Formula, System, Functional, on-site force constant along the stiffest axis (all other atoms fixed) [eV/Å²], Intermediate principal value of the onsite force-constant tensor Φ_ii (all other atoms clamped) [eV/Å²], on-site force constant along the softest direction (all other atoms fixed) [eV/Å²]
aluminium nitride, "H_i–Be_Al, charge 0, C3v symmetry, atom: the defect's Be, with 3 N, 1 H and 3 Al as neighbours", DFT-r2SCAN, 13.5, 13.5, 8.84